DFT results

r²SCAN run on amorphous ternary oxide containing gallium and zinc in a mole ratio of 5 to 1, O atom (bonded to 2 Ga and 1 Zn at 1.88 to 1.99 Å), defect-free, quenched sample 2 (remark: such values missed their lab check; a learned potential made the glass) finished: ¹⁷O NMR quadrupolar coupling parameter C_Q = 2.95 MHz, electric field gradient asymmetry parameter = 0.33
scalar-relativistic r²SCAN run on pair of neutral Br and Y atoms in vacuum, lowest electronic state found, classical scattering by the repulsive part of the potential, Y striking Br at rest, by laboratory energy (remark: not checked against measurements) finished: nuclear stopping cross section at 211 eV = 518 eV Å², nuclear stopping cross section at 634 eV = 933 eV Å², nuclear stopping cross section at 2113 eV = 1610 eV Å², nuclear stopping cross section at 6338 eV = 2550 eV Å²
r²SCAN+rVV10 run on rutile TiO2, (001) film strained 50% of the way to the lattice of IrO2, space group P42/mnm, the ideal rutile cell's axes a ≤ b (remark: not checked against measurements) finished: lattice parameter along the a axis = 4.529 Å, lattice constant b = 4.529 Å, length of lattice vector c = 2.975 Å, V per formula unit = 30.51 Å^3
B3LYP-D4/C-PCM run on the second intermediate in the aqueous cleavage of the Si-O bond of SiF2-O in the ring SiF2O(SiH2O)4 (a cluster model of SiO2) by water, 3 further explicit waters, in pure water, associative path; at this point: adduct finished: Si(central)–O(leaving) bond length = 1.697 Å
transition-state theory on r²SCAN+rVV10 run on clean TiSi2(001) with the C54 structure, tricarbonyl(trimethylenemethane)ruthenium adsorbed on a full inhibitor layer of pyridine (bound by pyridine → C5H4N* + H*; 3.8 per nm²), less one molecule per cell,, 1.57 nm² cell, gas at 10 Pa (remark: not checked against measurements; the slab has a lower form; with estimated vibrations) finished: lg θeq for molecular adsorption at 250 °C, with no reactions considered = -8.1
optB88-vdW//rev-vdW-DF2 run on bond-breaking step that turns adsorbed SiCl3F into adsorbed SiCl3 plus fluorine adatom on Co/Si-terminated CoSi(100) (remark: the same calculation in rev-vdW-DF2 missed its lab check; DFT didn't follow the whole path) finished: forward activation barrier from the adsorbed reactant = 0.41 eV, saddle-point energy with respect to the gaseous reactant = -0.27 eV
PBE0-D3(BJ)/SMD//B3LYP-D4 run on oxidative attack of aqueous HO2⁻ on the Si–H bond of Si(OH)2F-H, 3 further explicit waters, etchant at 1 mol/L, multistep oxidation (remark: this method missed its lab check; the change with temperature is unreliable) finished: log10 k (Eyring, per bond, k in s⁻¹, 80 °C, 1 M etchant) = 4.5
transition-state theory on r²SCAN+rVV10 run on clean (110) surface of molybdenum, reaction MoO2Cl2 → MoO2Cl* + Cl* at a full inhibitor layer of (diethylamino)trimethylsilane (bound by SiMe3(NEt2) → C4H10N* + SiC3H9*; 1.3 per nm²), less one molecule per cell,, 1.54 nm² cell, gas at 10 Pa (remark: not checked against measurements; an upper limit; with estimated vibrations) finished: log10 γ (γ = reaction probability per collision) at 400 °C = 0.0
scalar-relativistic r²SCAN run on pair of neutral Tc and Os atoms in vacuum, lowest electronic state found, relative to the separate atoms (remark: not checked against measurements) finished: potential energy of interaction with the atoms 0.35 Å apart = 10865.9 eV, potential energy of interaction with the atoms 0.4 Å apart = 7447.0 eV, potential energy of interaction with the atoms 0.45 Å apart = 5180.0 eV, potential energy of interaction with the atoms 0.5 Å apart = 3655.8 eV, potential energy of interaction with the atoms 0.6 Å apart = 1962.0 eV, potential energy of interaction with the atoms 0.7 Å apart = 1124.4 eV
rev-vdW-DF2//r²SCAN+rVV10 run on GaF3 (01-12) facet at its site of sixfold coordination, reaction Ga(CH3)3* → Ga vacancy + Ga(CH3)3(g) at a top Ga atom (originally bonded to 6 F), 2.01 nm² cell (remark: not checked against measurements; a state may be metastable) finished: ΔE_des of the etch product = 2.59 eV
HSE06 on r²SCAN geometries run on In-Ga-Zn oxide (amorphous, 2:1:1 metal atomic ratio), O atom (bonded to 1 In, 1 Ga and 2 Zn at 1.92 to 2.14 Å), defect-free, quenched sample 5 (remark: such values missed their lab check; a learned potential made the glass) finished: ¹⁷O NMR quadrupolar coupling parameter C_Q = -3.49 MHz
rev-vdW-DF2//r²SCAN+rVV10 run on clean TiN(100) surface, (benzene)(1,3-cyclohexadiene)ruthenium adsorbed on a full inhibitor layer of bis(dimethylamino)dimethylsilane (bound by SiMe2(NMe2)2 → SiC4H12N* + C2H6N*; 1.1 per nm²), 1.78 nm² cell (remark: not checked against measurements; its electronic state is in doubt) finished: adsorption energy for molecular (undissociated) adsorption, negative if favourable = -0.62 eV
transition-state theory on r²SCAN+rVV10 run on amorphous HfO2 with 6.7 OH/nm², reaction MoCl5 → MoCl4* + Cl* at a full inhibitor layer of ethanol (bound by EtOH + OH* → C2H5O* + H2O; 5.9 per nm²), less one molecule per cell,, 1.19 nm² cell, gas at 10 Pa (remark: not checked against measurements; its electronic state is in doubt; one patch of a glass that a learned potential made; with estimated vibrations) finished: log10 of the prefactor of the reaction from the adsorbed state in s⁻¹ at 400 °C = 10.7, log10(k/s⁻¹) from the adsorbed state at 400 °C = -2.3
r²SCAN ΔSCF on r²SCAN+rVV10 geometries run on bare Rh(111), N atom (in C6H18N3Si; bonded to 2 C and Si) of reacted SiH(NMe2)3 (split into C6H18N3Si (on Rh) and H (on Rh)), coverage 1.01 per nm² (remark: not checked against measurements; other products may be lower) finished: initial-state part of the N 1s shift (relative to N bonded to 2 C and Si in gaseous SiH(NMe2)3, after adding the adsorbate-free surface's work function) = 1.56 eV
HSE06 run on monoclinic zirconium oxide, N_O–H_i, in its lowest form at each charge (remark: not checked against measurements) finished: ΔE^f (q = 0, hydrostatic, ΔV/V0 = -1.5%) = 18 meV, ΔE^f (q = 0, hydrostatic, ΔV/V0 = +1.5%) = -32 meV, ΔE_form (-2% biaxial strain, (001) plane, q = 0) = 213 meV, ΔE_form (+2% biaxial strain, (001) plane, q = 0) = -162 meV, strain-induced shift in formation energy for charge state q = 0, uniaxial stress along [100], ε = -1% = 5 meV, strain-induced shift in formation energy for charge state q = 0, uniaxial stress along [100], ε = +1% = -9 meV
scalar-relativistic PBE0 run on pair of neutral Li and Ba atoms in vacuum, lowest electronic state found, head-on collision, by centre-of-mass energy (remark: not checked against measurements) finished: apsis of the collision at 1000 eV = 0.3453 Å, apsis of the collision at 3000 eV = 0.2105 Å
r²SCAN+rVV10//rev-vdW-DF2 run on SiH* ⟶ H* + Si* dissociation on the Si-terminated (10-12) facet of TaSi2 (remark: the same calculation in rev-vdW-DF2 missed its lab check) finished: forward activation barrier from the adsorbed reactant = 0.60 eV
r²SCAN run on In-Ga-Zn oxide (amorphous, 5:1:6 metal atomic ratio), In atom (bonded to 4 O; to 5 O without the defect; 2.33 Å from the defect) at an O vacancy holding one H (charge -1; as H on metal; the missing O was bonded to 1 In, 1 Ga and 1 Zn; nearest metals In at 1.7 Å, In at 2.0 Å, In at 2.3 Å, Zn at 2.3 Å and Zn at 3.7 Å) (remark: such values missed their lab check, which had only other elements; a learned potential made the glass; the structure isn't a minimum in HSE06; metals trap two of the electrons, and in HSE06 such forms are almost never as stable as charge +1) finished: ¹¹⁵In quadrupole coupling C_Q (eQV_zz/h) = 217 MHz, electric field gradient asymmetry parameter = 0.70
r²SCAN+rVV10 run on HfO2 (polar orthorhombic, Pca2_1) with Y on 6.25% of cation sites and O-site vacancies of which 1.56% of O sites are compensating and 3.12% uncompensated, stress-free, one quasi-random Hf30Y2O61 cell, uniform polarization reversal through the tetragonal structure (remark: not checked against measurements; an electronic state is unsure) finished: ferroelectric switching barrier = 73.2 meV per formula unit, energy of the polarization-reversed state with respect to the starting state, for a fixed dopant arrangement = 28.8 meV per formula unit, half of the polarisation reversal 2P_s along the c-axis = 49.9 μC/cm2
r²SCAN+rVV10 run on rearranged form of amorphous Al2O3 with F, after adsorbing 1.8 HF per nm², removal of one surface atom as H2O(g), 1.11 nm² cell (remark: not checked against measurements; a rebuilt layer, which a real surface needn't reach; an upper bound; one patch of a glass that a learned potential made) finished: removal energy of the most easily removed site found, with surface species providing any ligands = 1.71 eV
CCSD(T)//ωB97X-D3(BJ) run on dissociation of TaCl3I into TaCl2I and Cl in the gas phase (remark: not checked against measurements; a ground state's spin is unsure) finished: bond strength (BDE, 0 K) = 4.39 eV
scalar-relativistic PBE0 run on pair of neutral Mg and Xe atoms in vacuum, lowest electronic state found, relative to the separate atoms (remark: not checked against measurements) finished: potential energy of interaction with the atoms 1.8 Å apart = 9.467 eV, potential energy of interaction with the atoms 2 Å apart = 5.232 eV, potential energy of interaction with the atoms 2.2 Å apart = 2.999 eV, potential energy of interaction with the atoms 2.4 Å apart = 1.780 eV, potential energy of interaction with the atoms 2.6 Å apart = 1.082 eV, potential energy of interaction with the atoms 2.8 Å apart = 0.663 eV
ωB97X-D3(BJ) run on gaseous InMe2(hfac)⁻, doublet, anion of: (hexafluoroacetylacetonato)dimethylindium finished: indium–carbon distance (centre to ligand) = 2.155 Å, indium–oxygen distance (centre to ligand) = 2.110 Å, angle subtended at In by two C atoms = 129 degrees, narrowest C–In–O angle = 107 degrees, largest C–In–O bond angle = 108 degrees, angle subtended at In by two O atoms = 92 degrees
r²SCAN run on Ir (space group Fm-3m), N-O pair (interstitial N and O off-centre on a vacant Ir site), 108-site supercell, 2.27 Å apart, sharing no host neighbours, N beside 3 Ir, O beside 3 Ir finished: off-center displacement of O = 1.23 Å